Simulation summary

compound  space group  system  theory  remark  result  experiment
InAlSb2  P-4m2  neutral In-on-Al antisite, 32-atom cell, from the pure elements  DFT (PBE)  doubtful: it includes the strain energy of another functional's geometry  formation energy E_f 0.29 eV  -
zincblende GaAs  F-43m, cubic  (110) surface, 10.2 Å thick film  MS2  -  ionization energy 5.13 eV  ionisation energy 5.49 eV ((110) face, photothreshold)
ordered Zn0.25Hg0.25Cd0.5Te  C2, monoclinic  -  DFT (PBEsol)  -  crystallographic density D_x 6.375 g/cm³; mean nearest-neighbour distance 2.703 Å; average nearest-neighbor distance around Zn (CN = 4) 2.638 Å; average nearest-neighbor distance around Hg (CN = 4) 2.814 Å  -
zincblende TlBi  -  (110) surface, 9.7 Å thick film  PBEsol+D3  doubtful: it includes the strain energy of another functional's geometry  surface energy 0.40 J m⁻²  -
Hf4NbC5  I4/mmm, tetragonal  (110) surface, 6.9 Å thick film  DFT (PBEsol)  -  work function Φ 3.78 eV  -
SiC  P63/mmc, hexagonal  (10-10) surface, 7.4 Å thick film  non-SCC DFTB (tight binding)  -  surface energy 1.46 J m⁻²  SiC (hexagonal, P63mc): mean surface energy 3 J/m²
BiSbTe3  P2/m  -  PBE+D3(BJ)  doubtful: the gap is so narrow that the bands may be crossed or inverted  calculated E_g 0.06 eV  -
PtAs2  P-3m1, trigonal  (11-20) surface, 3.6 Å thick film  DFT (PBE)  -  work function Φ 4.92 eV  -
ordered Ga0.5Al0.5N  P3m1, trigonal  zinc on the gallium site (site 2 of 4), 8.33% Zn doping  DFT (PBE)  -  unit-cell edge length a 3.170 Å; unit-cell edge length c 20.61 Å; average distance from the dopant site to its 4 nearest neighbors 2.022 Å; ΔV/V (per-atom volumes) 0.133 %  -
ordered In0.6Ga0.4As  Imm2, orthorhombic  (100) surface, 4.2 Å thick film  PBE0  -  calculated direct gap E_g,dir 2.842 eV  -
K4CdAs2  R-3m, rhombohedral  -  DFT (PBEsol)  -  bulk modulus 16 GPa  -
1T-PtSe2  P-3m1  sheet, 2 layers  rev-vdW-DF2  -  ionization energy 4.94 eV  -
Zn2SeTe  P3m1  -  DFT (PBEsol)  -  unit-cell edge length a 4.135 Å; unit-cell edge length c 6.795 Å; crystallographic density D_x 5.566 g/cm³; mean nearest-neighbour distance 2.492 Å; closest atom–atom distance 2.442 Å  -
Ge2SiN4  P21/m, monoclinic  (010) surface, 7.6 Å thick film  PW91  -  ionization energy 5.96 eV  -
Li16Nb2N8O  R-3, rhombohedral  neutral oxygen interstitial, 27-atom host supercell  DFT (PBE)  -  max. displacement of host atoms 0.602 Å  -
Cu2SeSO8  Amm2, orthorhombic  -  PBE+D3(BJ)  -  calculated E_g 0.00 eV  -